rhombohedral CdZn6Se7 in R3m
functional: GGA-PBEsol
single-crystal elastic constant C13: 38.85 GPa
single-crystal elastic constant C33: 114.5 GPa
single-crystal elastic constant C44: 22.26 GPa
Hill-averaged Poisson ratio: 0.318
polycrystalline longitudinal elastic wave velocity v_l: 4.229 km/s
v_t (polycrystal): 2.186 km/s

orthorhombic AsF3 in Ama2
functional: G0W0+BSE
E_b (lowest direct exciton): 2.104 eV
optical gap (lowest bright exciton): 7.652 eV
strong-absorption onset (α = 10 μm⁻¹): 7.434 eV
reflectance at 589 nm: 4.158 %
refractive index at a wavelength of 589 nm: 1.512
refractive index at a wavelength of 193 nm: 1.798

cubic MnFeRhGe in F-43m, (111) plane strained biaxially by -2.4%
functional: DFT-LDA
electronic DOS in a window of about ±0.2 eV centered on the Fermi energy: 0.615 states/eV per atom
⟨v_F⟩: 1.769 10⁵ m/s
spin polarisation near the Fermi level: 92.93 %
highest spin magnetic moment among all atomic sites: 2.802 μ_B
MAE per atom (> 0 for easy axis): -0.035 meV atom⁻¹
magneto-crystalline anisotropy energy (MAE) per volume (positive values favour an easy axis): -0.474 MJ/m³

trigonal SrRhPdO6 in P312
functional: GGA-PBEsol
electronic DOS in a window of about ±0.2 eV centered on the Fermi energy: 0.411 states/eV per atom
spin polarisation near the Fermi level: 4.21 %
highest spin magnetic moment among all atomic sites: 1.082 μ_B

orthorhombic SrPtH4 in Immm, strained +1.12% in shear between [001] and [100]
functional: HSE06 hybrid DFT
⟨d_NN⟩: 1.812 Å
shortest Sr–X distance (X in the first shell): 2.683 Å
d_max from Sr to its first coordination shell: 2.749 Å

Pt2Al in Pmma, -1% biaxial strain in the (100) plane
functional: r2SCAN meta-GGA
atomic volume: 14.5 Å³ per atom

La2NiO4 in I4/mmm, +1.5% uniaxial strain along [001]
functional: SevenNet-l3i5 (machine-learned potential)
remark: not the ground state
energy relative to the unstrained structure: 1.757 meV atom⁻¹
σ (uniaxial, tension positive): 2.708 GPa

orthorhombic RbAlS2 in Immm
functional: HSE06 hybrid DFT
atomic volume: 29.8 Å³ per atom

rhombohedral CsIF6 in R-3m
functional: r2SCAN meta-GGA
strong-absorption onset (α = 10 μm⁻¹): 4.320 eV
reflectance at 589 nm: 6.728 %
refractive index at a wavelength of 589 nm: 1.700
imaginary part of the refractive index at 589 nm: 0.000
refractive index at a wavelength of 193 nm: 1.623
imaginary part of the refractive index at 193 nm: 0.000

tetragonal W4Fe in I4/m
functional: MACE-MPA-0 (machine-learned potential)
bulk modulus B_0: 284 GPa

tetragonal TiMn2Ga in P4/mmm
functional: TM
remark: doubtful: it includes the strain energy of another functional's geometry
ΔE_f: -0.35 eV per atom

orthorhombic Co5Ni in Cmmm
functional: r2SCAN meta-GGA
remark: doubtful: it includes the strain energy of another functional's geometry
ΔE_f: 0.00 eV per atom